DFT results

Compound & Space group & System & Method & Result \\
\hline
Hf3Ti2In3 & Immm & - & LDA & density of states within about 0.2 eV of the Fermi level 0.847 states/eV per atom \\
Ti$_2$Cu$_3$ & I4/mmm, tetragonal & -1% biaxial strain parallel to (001) & HSE06 & density of states within about 0.2 eV of the Fermi level 0.379 states/eV per atom; spin polarisation near the Fermi level -21.93 % \\
Ti$_7$Pb & I4/mmm, tetragonal & - & SCAN & density of states within about 0.2 eV of the Fermi level 1.203 states/eV per atom \\
Ni$_7$Sn & P-6m2, hexagonal & -3.6% biaxial strain parallel to (0001) & PBEsol+SOC & density of states within about 0.2 eV of the Fermi level 1.482 states/eV per atom; largest spin moment on one atom 0.425 μB; largest orbital moment on one atom, in size 0.046 μB \\
Ta$_2$Se$_3$ & P2$_1$/m, monoclinic & +1.5% biaxial strain parallel to (001) & optB86b-vdW & density of states within about 0.2 eV of the Fermi level 0.439 states/eV per atom \\
Fe6CoPt2Ni & P4mm & - & MGGAC & density of states within about 0.2 eV of the Fermi level 0.570 states/eV per atom; spin polarisation near the Fermi level -55.27 %; largest spin moment on one atom 3.271 μB \\
CoRhAs$_2$ & Pmc2$_1$, orthorhombic & - & r2SCAN & density of states within about 0.2 eV of the Fermi level 0.454 states/eV per atom; shear modulus (Hill average) 77.91 GPa; Young's modulus (Hill average) 202.7 GPa; energy relative to the P21/m structure 3.57 meV/atom; Poisson's ratio (Hill average) 0.301; longitudinal speed of sound in a polycrystal 5.510 km/s \\
TaNiGa & Cmcm & -2% biaxial strain in the (010) plane & EV93 & density of states within about 0.2 eV of the Fermi level 0.448 states/eV per atom \\